Q: What does r²SCAN give for the (100) surface of Mg3Ni2 (space group P4132) (no spin)?
A: The surface energy is 1.13 J/m².

Task: estimate the r²SCAN result for the (011) face of Sr2ZnHfO5 (space group Ima2, orthorhombic).
Answer: surface energy 1.29 J/m²

Q: What does r²SCAN give for the (041) face of YPbSnGe (space group Cmcm, orthorhombic)?
A: The surface energy is 0.50 J/m².

Q: What does r²SCAN give for the (10-12) face of La3AlN (space group P6_3/mmc, hexagonal)?
A: The surface energy is 0.96 J/m².